When Ta self-diffusion along the Σ5 (210)[001] symmetric tilt grain boundary in bcc Ta is calculated with r²SCAN (remark: this method missed its lab check), the energy barrier for tantalum-vacancy migration parallel to [001] is 1.47 eV, the energy barrier for tantalum-vacancy migration parallel to [1-20] is 1.10 eV, the E_m of the Ta self-interstitial along [001] is 1.60 eV and the E_m of the Ta self-interstitial along [1-20] is 1.51 eV.